Calculated properties

r2SCAN+U+rVV10 run on F3O3V2 in Cm finished: bulk over shear modulus = 1.57, longitudinal sound speed = 5.48 km/s, transverse sound speed = 3.22 km/s, mean sound speed = 3.57 km/s, Debye temperature = 470 K, minimum lattice thermal conductivity = 1.3 W/(m K)
r2SCAN+U run on CrO6PdTa in P42nm finished: bulk over shear modulus = 2.31, longitudinal sound speed = 7.04 km/s, transverse sound speed = 3.69 km/s, mean sound speed = 4.13 km/s, Debye temperature = 556 K, minimum lattice thermal conductivity = 1.6 W/(m K)
r2SCAN+U run on K3Fe2O4 in Fdd2 finished: bulk over shear modulus = 2.03, longitudinal sound speed = 5.72 km/s, transverse sound speed = 3.12 km/s, mean sound speed = 3.48 km/s, Debye temperature = 411 K, minimum lattice thermal conductivity = 1.0 W/(m K)
r²SCAN run on Al2La3Rh4 in C2/m (remark: metallic, and in good metals electrons carry most of the heat) finished: bulk over shear modulus = 5.33, longitudinal sound speed = 3.97 km/s, transverse sound speed = 1.54 km/s, mean sound speed = 1.74 km/s, Debye temperature = 187 K, minimum lattice thermal conductivity = 0.51 W/(m K)
r²SCAN run on Ge2La2Pd in C2/m (remark: metallic, and in good metals electrons carry most of the heat) finished: bulk over shear modulus = 2.18, longitudinal sound speed = 4.15 km/s, transverse sound speed = 2.21 km/s, mean sound speed = 2.47 km/s, Debye temperature = 253 K, minimum lattice thermal conductivity = 0.56 W/(m K)
r²SCAN run on LaMg3Y2 in P4/mmm (remark: metallic, and in good metals electrons carry most of the heat) finished: bulk over shear modulus = 2.06, longitudinal sound speed = 4.10 km/s, transverse sound speed = 2.22 km/s, mean sound speed = 2.48 km/s, Debye temperature = 241 K, minimum lattice thermal conductivity = 0.50 W/(m K)
r²SCAN run on AuPdSb4 in P21/c (remark: metallic, and in good metals electrons carry most of the heat) finished: bulk over shear modulus = 2.29, longitudinal sound speed = 3.92 km/s, transverse sound speed = 2.06 km/s, mean sound speed = 2.30 km/s, Debye temperature = 237 K, minimum lattice thermal conductivity = 0.53 W/(m K)
r²SCAN run on B2CoFeLa in I-4m2 (remark: metallic, and in good metals electrons carry most of the heat) finished: bulk over shear modulus = 1.83, longitudinal sound speed = 5.97 km/s, transverse sound speed = 3.36 km/s, mean sound speed = 3.73 km/s, Debye temperature = 468 K, minimum lattice thermal conductivity = 1.3 W/(m K)
r2SCAN+rVV10 run on Er7FeI12 in R-3 finished: bulk over shear modulus = 1.51, longitudinal sound speed = 2.59 km/s, transverse sound speed = 1.53 km/s, mean sound speed = 1.70 km/s, Debye temperature = 154 K, minimum lattice thermal conductivity = 0.29 W/(m K)
r²SCAN run on LaMn4Si2 in P42/mnm (remark: metallic, and in good metals electrons carry most of the heat) finished: bulk over shear modulus = 1.26, longitudinal sound speed = 5.40 km/s, transverse sound speed = 3.36 km/s, mean sound speed = 3.70 km/s, Debye temperature = 425 K, minimum lattice thermal conductivity = 1.0 W/(m K)
r²SCAN run on Pd8SeZn2 in P4/mmm (remark: metallic, and in good metals electrons carry most of the heat) finished: bulk over shear modulus = 3.63, longitudinal sound speed = 4.53 km/s, transverse sound speed = 2.03 km/s, mean sound speed = 2.29 km/s, Debye temperature = 275 K, minimum lattice thermal conductivity = 0.78 W/(m K)
r2SCAN+rVV10 run on AlTeY2 in Cmcm (remark: metallic, and in good metals electrons carry most of the heat) finished: bulk over shear modulus = 1.65, longitudinal sound speed = 4.86 km/s, transverse sound speed = 2.82 km/s, mean sound speed = 3.13 km/s, Debye temperature = 310 K, minimum lattice thermal conductivity = 0.65 W/(m K)
r²SCAN run on Nb2Rh2GaSb in I-42d finished: bulk over shear modulus = 2.44, longitudinal sound speed = 5.58 km/s, transverse sound speed = 2.87 km/s, mean sound speed = 3.21 km/s, Debye temperature = 361 K, minimum lattice thermal conductivity = 0.90 W/(m K)
r2SCAN+rVV10 run on RhF5 in C2/c finished: bulk over shear modulus = 1.51, longitudinal sound speed = 3.37 km/s, transverse sound speed = 2.00 km/s, mean sound speed = 2.21 km/s, Debye temperature = 285 K, minimum lattice thermal conductivity = 0.77 W/(m K)
r²SCAN run on lutetium dodecaboride (LuB12) in Fm-3m (remark: metallic, and in good metals electrons carry most of the heat) finished: bulk over shear modulus = 1.07, longitudinal sound speed = 10.1 km/s, transverse sound speed = 6.53 km/s, mean sound speed = 7.17 km/s, Debye temperature = 1071 K, minimum lattice thermal conductivity = 3.2 W/(m K); vs measured: Debye temperature 856 K
r²SCAN run on CoP2RuSr in I-4m2 (remark: metallic, and in good metals electrons carry most of the heat) finished: bulk over shear modulus = 1.84, longitudinal sound speed = 5.46 km/s, transverse sound speed = 3.06 km/s, mean sound speed = 3.41 km/s, Debye temperature = 391 K, minimum lattice thermal conductivity = 0.96 W/(m K)
r²SCAN run on Al4Ga3GeSr2 in P-4m2 (remark: metallic, and in good metals electrons carry most of the heat) finished: bulk over shear modulus = 1.75, longitudinal sound speed = 4.92 km/s, transverse sound speed = 2.80 km/s, mean sound speed = 3.11 km/s, Debye temperature = 334 K, minimum lattice thermal conductivity = 0.76 W/(m K)
r²SCAN run on Ba3Ga4Zn2 in C2/m (remark: metallic, and in good metals electrons carry most of the heat) finished: bulk over shear modulus = 1.77, longitudinal sound speed = 3.48 km/s, transverse sound speed = 1.97 km/s, mean sound speed = 2.20 km/s, Debye temperature = 216 K, minimum lattice thermal conductivity = 0.45 W/(m K)
r2SCAN+U run on MnO4Ti in I-4m2 finished: bulk over shear modulus = 2.48, longitudinal sound speed = 8.36 km/s, transverse sound speed = 4.28 km/s, mean sound speed = 4.80 km/s, Debye temperature = 644 K, minimum lattice thermal conductivity = 1.9 W/(m K)
r²SCAN run on BaLa2Ta2N6 in I4/mmm finished: bulk over shear modulus = 1.86, longitudinal sound speed = 5.37 km/s, transverse sound speed = 3.01 km/s, mean sound speed = 3.35 km/s, Debye temperature = 394 K, minimum lattice thermal conductivity = 0.99 W/(m K)
r²SCAN run on Ag2Pd3Zn in Cmmm (remark: metallic, and in good metals electrons carry most of the heat) finished: bulk over shear modulus = 3.71, longitudinal sound speed = 4.23 km/s, transverse sound speed = 1.88 km/s, mean sound speed = 2.12 km/s, Debye temperature = 254 K, minimum lattice thermal conductivity = 0.72 W/(m K)
r2SCAN+rVV10 run on CuSe2Cl in P21/c finished: bulk over shear modulus = 1.88, longitudinal sound speed = 2.93 km/s, transverse sound speed = 1.63 km/s, mean sound speed = 1.82 km/s, Debye temperature = 190 K, minimum lattice thermal conductivity = 0.42 W/(m K)
r²SCAN run on Ge3MoY in P63/mmc (remark: metallic, and in good metals electrons carry most of the heat) finished: bulk over shear modulus = 2.55, longitudinal sound speed = 5.15 km/s, transverse sound speed = 2.61 km/s, mean sound speed = 2.93 km/s, Debye temperature = 327 K, minimum lattice thermal conductivity = 0.81 W/(m K)
r²SCAN run on GePd3Y4 in Pmm2 (remark: metallic, and in good metals electrons carry most of the heat) finished: bulk over shear modulus = 3.25, longitudinal sound speed = 4.25 km/s, transverse sound speed = 1.98 km/s, mean sound speed = 2.23 km/s, Debye temperature = 235 K, minimum lattice thermal conductivity = 0.57 W/(m K)
r²SCAN run on La2Ir3CuSi4 in P-4m2 (remark: metallic, and in good metals electrons carry most of the heat) finished: bulk over shear modulus = 3.38, longitudinal sound speed = 4.76 km/s, transverse sound speed = 2.19 km/s, mean sound speed = 2.47 km/s, Debye temperature = 282 K, minimum lattice thermal conductivity = 0.75 W/(m K)
r²SCAN run on CaTiAs2 in R-3m (remark: metallic, and in good metals electrons carry most of the heat) finished: bulk over shear modulus = 1.63, longitudinal sound speed = 5.52 km/s, transverse sound speed = 3.21 km/s, mean sound speed = 3.56 km/s, Debye temperature = 383 K, minimum lattice thermal conductivity = 0.87 W/(m K)
r²SCAN run on Hf2Ni2Al in P4/mbm (remark: metallic, and in good metals electrons carry most of the heat) finished: bulk over shear modulus = 2.24, longitudinal sound speed = 4.87 km/s, transverse sound speed = 2.58 km/s, mean sound speed = 2.88 km/s, Debye temperature = 342 K, minimum lattice thermal conductivity = 0.89 W/(m K)
r²SCAN run on NiPtTa4 in P4/mcc (remark: metallic, and in good metals electrons carry most of the heat) finished: bulk over shear modulus = 2.29, longitudinal sound speed = 4.82 km/s, transverse sound speed = 2.53 km/s, mean sound speed = 2.83 km/s, Debye temperature = 331 K, minimum lattice thermal conductivity = 0.85 W/(m K)
r²SCAN run on Zr6PtSe2 in P-62m (remark: metallic, and in good metals electrons carry most of the heat) finished: bulk over shear modulus = 2.07, longitudinal sound speed = 5.11 km/s, transverse sound speed = 2.77 km/s, mean sound speed = 3.09 km/s, Debye temperature = 338 K, minimum lattice thermal conductivity = 0.80 W/(m K)
r²SCAN run on BFeMn in Pnma (remark: metallic, and in good metals electrons carry most of the heat) finished: bulk over shear modulus = 1.55, longitudinal sound speed = 7.56 km/s, transverse sound speed = 4.45 km/s, mean sound speed = 4.94 km/s, Debye temperature = 693 K, minimum lattice thermal conductivity = 2.0 W/(m K)
r²SCAN run on PdSiSb in P21/c (remark: metallic, and in good metals electrons carry most of the heat) finished: bulk over shear modulus = 1.97, longitudinal sound speed = 5.06 km/s, transverse sound speed = 2.78 km/s, mean sound speed = 3.10 km/s, Debye temperature = 342 K, minimum lattice thermal conductivity = 0.81 W/(m K)
r²SCAN run on Ca2CuGe3 in P6/mmm (remark: metallic, and in good metals electrons carry most of the heat) finished: bulk over shear modulus = 1.40, longitudinal sound speed = 5.14 km/s, transverse sound speed = 3.11 km/s, mean sound speed = 3.44 km/s, Debye temperature = 368 K, minimum lattice thermal conductivity = 0.82 W/(m K)